Within harmonic transition-state theory on RPBE//rev-vdW-DF2, the reaction Co(cyclo[CCHCHCHCH])* → Co* + cyclo[CCHCHCHCH]* on Co(0001) (remark: the saddle has no imaginary mode on a rigid slab) is found to have a log₁₀ of the forward rate constant kf (s⁻¹) at 200 °C of 5.0, a log₁₀ of the forward rate constant kf (s⁻¹) at 300 °C of 6.3, a log₁₀ of the forward rate constant kf (s⁻¹) at 400 °C of 7.3 and a log10(k_rev/s⁻¹) at 300 °C, per site at unit coverages of 10.8. A Zr atom (bonded to 6 O at 2.01 to 2.48 Å; 4.8 Å into the amorphous Hf0.5Zr0.5O2 from the SiO2/Hf0.5Zr0.5O2 interface nearest the channel's upper face) in a stack of Hf0.5Zr0.5O2/SiO2/Si(001) was studied in PBEsol ΔSCF on HSE06 geometries (remark: atoms' shifts narrowly missed their lab check; one small model of the interface; a final state kept from drawing electrons into an empty level), where its zirconium 3d binding energy minus its average over the interior of the amorphous Hf0.5Zr0.5O2 layer equals 0.18 eV, its initial-state (IS) term of the Zr 3d core-level shift (CLS) with the mean line inside the amorphous Hf0.5Zr0.5O2 taken as zero equals 0.17 eV and its core-hole screening contribution to the Zr 3d shift with respect to the average line in the interior of the amorphous Hf0.5Zr0.5O2 equals 0.01 eV. Within r2SCAN, a C interstitial defect in IrSi in Pnma (ground-state configuration, C adjacent to 3 Ir and 2 Si) is found to have a ħω_min of the three C normal modes (frozen host) of 47 meV, a C LVM energy (middle of 3 modes, fixed host) of 68 meV and a ħω_max of the three C modes (fixed host) of 103 meV. Within LDA, wz-Al0.67Sc0.33N with Hf and compensating vacancies on 6.25% and 2.08% of the cation lattice sites, respectively (fully relaxed, single Al28Sc16Hf3N48 SQS) is found to have an ε⊥(0) relative to c at fixed strain of 10.18 and an εzz (static, z ∥ c) at constant strain of 15.43.